Calculated properties

We ran r2SCAN+rVV10 on MoNi₂ in Cmcm, orthorhombic (lattice fixed to that of MoRh₂) and found that its density of states within about 0.2 eV of the Fermi level is 0.909 states/eV per atom.

When Ti2ZrRh in P4/mmm is calculated with vdW-DF3-opt2, the density of states within about 0.2 eV of the Fermi level is 1.078 states/eV per atom and the mean Fermi velocity is 2.815 10⁵ m/s.

We ran PBEsol+SOC on CoNi₃Ag₂ in P2/m, monoclinic and found that its density of states within about 0.2 eV of the Fermi level is 1.252 states/eV per atom, its largest spin moment on one atom is 1.823 μB and its largest orbital moment on one atom, in size is 0.102 μB.

When Pd₆GeSi₂ in P-62m, hexagonal is calculated with DFT-HSE06, the density of states within about 0.2 eV of the Fermi level is 0.157 states/eV per atom.

When RhNi in P4/mmm is calculated with DFT-HSE06, the density of states within about 0.2 eV of the Fermi level is 0.676 states/eV per atom and the mean Fermi velocity is 6.691 10⁵ m/s.

When Ti₂VAu in P4₂/mmc, tetragonal is calculated with DFT-PBEsol, the density of states within about 0.2 eV of the Fermi level is 0.788 states/eV per atom, the shear modulus (Hill average) is 92.32 GPa, the Young's modulus (Hill average) is 234.8 GPa, the elastic constant C11 is 316.8 GPa, the elastic constant C12 is 91.47 GPa and the elastic constant C13 is 95.06 GPa.

We ran DFT-PBEsol on LaZnGa in Imm2, orthorhombic and found that its density of states within about 0.2 eV of the Fermi level is 0.540 states/eV per atom, its shear modulus (Hill average) is 42.50 GPa, its Young's modulus (Hill average) is 103.8 GPa, its Drude plasma energy (mean over directions) is 2.200 eV, its resistivity times mean free path, ρλ (mean over directions) is 34.56 10⁻¹⁶ Ω m² and its Poisson's ratio (Hill average) is 0.221.

We ran DFT-PBEsol on ZnNbF₆ in P312, trigonal (+2.4% (0001) biaxial strain) and found that its density of states within about 0.2 eV of the Fermi level is 1.620 states/eV per atom, its energy relative to the unstrained cell is 3.199 meV/atom and its mean in-plane stress, positive in tension is 1.417 GPa.

When AlBAsSb in Pmm2, orthorhombic (+4.5% strain along the [001] axis, no transverse cell relaxation) is calculated with DFT-PBEsol, the density of states within about 0.2 eV of the Fermi level is 0.136 states/eV per atom, the energy relative to the unstrained cell is 19.09 meV/atom and the uniaxial stress, positive in tension is 6.333 GPa.

We ran HSE03 on TiV2CN2 in I4mm and found that its density of states within about 0.2 eV of the Fermi level is 0.415 states/eV per atom.

When CGe₂Si₅ in P3m1, trigonal is calculated with SCAN, the density of states within about 0.2 eV of the Fermi level is 0.058 states/eV per atom.

When TaAu₄ in I4/m, tetragonal is calculated with DFT-PBEsol, the density of states within about 0.2 eV of the Fermi level is 0.726 states/eV per atom, the shear modulus (Hill average) is 30.63 GPa, the Young's modulus (Hill average) is 87.37 GPa, the elastic constant C11 is 234.9 GPa, the elastic constant C12 is 188.1 GPa and the elastic constant C13 is 175.7 GPa.

We ran BEEF-vdW on hcp copper and found that its density of states within about 0.2 eV of the Fermi level is 0.326 states/eV per atom and its mean Fermi velocity is 10.23 10⁵ m/s.

We ran HSEsol on HfSc₃Ir₂ in Fmm2, orthorhombic and found that its density of states within about 0.2 eV of the Fermi level is 0.822 states/eV per atom.

We ran AM05 on D0a NbNi₃ (uniaxial strain ∥ [010]: +2%) and found that its density of states within about 0.2 eV of the Fermi level is 0.683 states/eV per atom.

When Pb5C2Ge2Sn in R3m is calculated with r2SCAN+SOC, the density of states within about 0.2 eV of the Fermi level is 0.393 states/eV per atom.